Calculated properties

hexagonal La2O3 (space group P-3m1), Hf on La's site next to interstitial H, charge -1, spin 1/2, about Cs symmetry, nucleus: La with 7 O at 2.34 to 2.76 Å, 3.75 Å from the atom with the most spin by r2SCAN on HSE06 geometries (remark: hardly checked against measurements for such a metal; a lower, rearranged state exists; the cell is far too small for this state; the orbital term is left out, and may be large; the isotropic part lacks core polarization) -> isotropic ¹³⁹La hyperfine coupling a 17.7 MHz, axial ¹³⁹La hyperfine coupling b (A∥ = a + 2b) 5.38 MHz